DFT results

r2SCAN predicts that Au2BaSeSiTe3 (space group #1) ([100] axis strained uniaxially by +0.8%) has a calculated band-gap energy of 0.85 eV.
r2SCAN+rVV10 predicts that AsCuFSr (space group #129) (under +2.25% shear between [100] and [001]) has a calculated band-gap energy of 0.00 eV.
HSEsol predicts that MoS3 (space group #74) has a calculated band-gap energy of 0.00 eV.
HSE06 predicts that AlNbO4 (space group #109) (under +2.25% shear between [001] and [100]) has a calculated band-gap energy of 3.77 eV.
SCAN predicts that PbClBr (space group P4/nmm) has a calculated band-gap energy of 3.00 eV.
HSE06 gives Ag2GaTi3 (space group #123) a calculated band-gap energy of 0.00 eV.
PBEsol+U gives Hg6SSe4Te (space group #156) a calculated band-gap energy of 0.00 eV.
HSE06 gives ceria (CeO2) (biaxial ε_∥ = +2%, (001) plane) a calculated band-gap energy of 3.30 eV. Measurements on unstrained CeO2 (cubic, Fm-3m) find a band gap of 3.2 eV.
GW (G₀W₀@HSE06) gives Al3AsInP3 (space group #6) a calculated band-gap energy of 2.40 eV.
HSE06 gives Al2In2La (space group #139) a calculated band-gap energy of 0.00 eV.
HSEsol predicts that Lu2Se4Sr (space group #227) has a calculated band-gap energy of 3.21 eV.
HSE06 predicts that ZnCu2SiS4 (space group Pmn21) has a calculated band-gap energy of 2.71 eV. Measurements on it find an optical gap of 3.25 eV (orthorhombic wurtz-stannite, optical band edge).
HSE12s predicts that InGa5Sb6 (space group P3m1) (-1% biaxial strain in the (10-10) plane) has a calculated band-gap energy of 0.37 eV.
HSE06 gives Cl3NaV (space group #194) (remark: not the ground state) a calculated band-gap energy of 2.46 eV.
HSE06 gives Hf2TiAg (space group P4/mmm) a calculated band-gap energy of 0.00 eV.
SOGGA11 predicts that ringwoodite (Mg2O4Si) has a calculated band-gap energy of 5.09 eV. In experiments on Mg2O4Si (forsterite, Pnma), the band gap is 8.8 eV.